Calculated properties

Ag₃Te₂ (Ibam) by r2SCAN => shortest Ag–Te bond length 2.88 Å
ordered CaIn₀.₅Ga₀.₅ (P4/mmm) by r2SCAN => ε2^inter(0.5 eV) 32, ε2^inter(0.75 eV) 14, ε2^inter(1 eV) 12, ε2^inter(1.25 eV) 18, ε2^inter(1.5 eV) 19, ε2^inter(2 eV) 10
Pr₅Ru₃Al₂ (I2₁3) by r2SCAN => C11 124 GPa, C12 53.7 GPa, C44 28.5 GPa
HgHfSe₂ (R3m) by r2SCAN+rVV10 shifted to the HSE06 gap => computed absorption threshold measured from the band-gap energy 0.26 eV, direct absorption onset at α = 10 μm⁻¹ 2.01 eV, direct contribution to the absorption coefficient at 589 nm 18 per μm, η_max of an ideal 0.5 μm thick solar cell (direct transitions only) 20.5 %